Computed values

- Ta4WMo [P4/mmm], (110) surface, 9.1 Å film: r2SCAN+SOC work function φ 4.79 eV
- NiAu4 (1 1 0) surface [#87], thickness t = 13.4 Å: r2SCAN work function φ 5.08 eV
- MnRh2Ga [P4/mmm]: PBEsol DOS within ~0.4 eV of EF 0.485 states/eV per atom, DOS spin polarization near EF 56.84 %, max. atomic spin moment ms 3.477 μ_B
- Y3Pd2Sn3 (10-10) surface [#189], thickness t = 19.6 Å: HSE06 calculated band-gap energy 0.00 eV
- TiNbSb [I4mm], (100) surface, 8.8 Å film: vdW-DF3-opt2 (remark: doubtful: it includes the strain energy of another functional's geometry) surface energy γ 1.93 J/m²
- HfZr2S3Se3 [#8]: BEEF-vdW calculated band-gap energy 0.74 eV
- TiMo3Te8 [#8], neutral vacancy on the Te sublattice (site 2 of 4), 24 atoms/cell: HSE06 DOS within ~0.4 eV of EF 0.305 states/eV per atom
- edgarite (Nb3FeS6), Fe-site Zn, site fraction 1/4: PET-OMat-S (machine-learned potential) ΔE_sub -0.40 eV
- γ-Nb4N3 [#139], Nb-site W (5-fold site), site fraction 1/20: optPBE-vdW (remark: doubtful: it includes the strain energy of another functional's geometry) ΔE_sub 1.87 eV
- Hf2NbGa (1 1 0) surface [#123], thickness t = 7.3 Å: r2SCAN surface energy γ 1.91 J/m²
- Ba3CaGa3 [P63/mmc], neutral Ga interstitial, 42-atom cell, from the pure elements: HSE06 (remark: doubtful: it includes the strain energy of another functional's geometry) formation enthalpy 0.64 eV
- InGeO3 [P-31m]: PBEsol static εr 9.6
- Ir2Ni3 [R-3m], (10-11) surface, 6.8 Å film: r2SCAN surface energy γ 2.62 J/m²
- ScRuGa [#189], neutral vacancy on the Sc sublattice, 27-atom supercell, referenced to the pure elements: PBEsol formation enthalpy 3.42 eV
- Ni2TeSe3, neutral vacancy on the Te sublattice in a sheet, 36-atom supercell, referenced to the pure elements: r2SCAN formation enthalpy 0.39 eV
- B2PAs [I-42d], (110) surface, 8.2 Å film: TASK VBM depth below vacuum 5.50 eV